formula & method & minimum interfacial distance [Å] \\
\hline
P21/m TiS3(001) on Fd-3m Si(111) & r2SCAN+rVV10 & 2.21 \\